{"compound": "Mn3Sr2O8", "space_group": "C2/m, #12", "system": "at 300 K", "method": "r2SCAN+U", "frequency at which the normalised accumulated lattice thermal conductivity for 100 nm crystallites reaches 50% [cm-1]": 92, "frequency at which the normalised accumulated lattice thermal conductivity for 100 nm crystallites reaches 90% [cm-1]": 258}
{"compound": "RuMnSe2", "space_group": "P-4m2, #115", "system": "at 600 K", "method": "r2SCAN+rVV10", "frequency at which the normalised accumulated lattice thermal conductivity for 100 nm crystallites reaches 50% [cm-1]": 52, "frequency at which the normalised accumulated lattice thermal conductivity for 100 nm crystallites reaches 90% [cm-1]": 110}